DFT results

Q: What does MACE-MPA-0 (machine-learned potential) give for the (1 0 1) surface plane of LaNi4Ge2 [I4/mcm, no. 140] (7.8 Å thick)?
A: The E_surf is 1.3 J m⁻².

Q: What does HSE06 give for the (0 1 0) surface plane of FeCo6Ga5 [Cmmm, no. 65] (12.1 Å thick) (remark: doubtful: it includes the strain energy of another functional's geometry)?
A: The E_surf is 1.0 J m⁻².

Q: What does HSE06 give for BaCaSn [Pnma, no. 62]?
A: The cell volume per atom is 38 Å³/atom.

Task: estimate the HSE06 result for Ga4BP5 [R3m, no. 160].
Answer: calculated band-gap energy 1.4 eV

Task: estimate the LDA result for the (100) surface of Co2Ni [I4/mmm] (3.7 Å film) (remark: doubtful: it includes the strain energy of another functional's geometry).
Answer: E_surf 3.3 J m⁻²

Task: estimate the vdW-DF result for a two-dimensional structure of InSbSTe2 [Pm, no. 6] (2-layer stack) (remark: doubtful).
Answer: IP 5.3 eV

Q: What does GAM give for Zr5Si3N [P-31m, no. 162]?
A: The N(E) within ~0.4 eV of E_F is 0.435 states/eV per atom.

Task: estimate the HSE06 result for the (10-10) surface plane of Fe3Al2Si [P63/mmc, no. 194] (12.4 Å thick).
Answer: N(E) within ~0.2 eV of E_F 0.318 states/eV per atom, spin polarization near the Fermi level -18.83 % and highest spin magnetic moment among all atomic sites 2.930 μ_B